Calculated properties

the hexagonal Nb3Se4(0001) surface (P63/m, no. 176) (6.9 Å film) was studied in MS0, where its work function Φ equals 4.5 eV.
Within PBEsol, the tetragonal Ir3Zn(100) surface (I4/mmm, no. 139) (3.8 Å film) is found to have a work function Φ of 5.0 eV.
the hexagonal Fe2Mo(10-10) surface (P63/mmc, no. 194) (4.0 Å film) was studied in r2SCAN (remark: doubtful), where its work function Φ equals 4.1 eV.
The (010) surface of LaNiO3 (C2/c) (5.4 Å film) was studied in PBEsol, where its work function Φ equals 5.4 eV.